Calculated properties

With TASK on r²SCAN+rVV10 geometries, we obtain for a shorted metal-ferroelectric-metal structure of Pca2_1 ZrO$_{2}$(001) with Mo(110) as top and bottom electrodes (8 cation planes thick, bcc Mo strained to fit the film, abrupt single-domain model, polarization counted from cubic fluorite, with 1/2 F added for each outermost cation at its top interface, polarized away from the top interface) (remark: not checked against measurements) an out-of-plane electric field in the film (negative if it opposes the polarization) of -0.2 MV/cm.
With TASK on r²SCAN+rVV10 geometries, we obtain for a shorted capacitor of wurtzite Al0.86B0.14N (0001) between W(111) electrodes (8 cation planes thick, ordered alloy with zigzag chains of the rarer cation, bcc W strained to fit the film, abrupt single-domain model) (remark: not checked against measurements) an out-of-plane electric field in the film (negative if it opposes the polarization) of -4.8 MV/cm.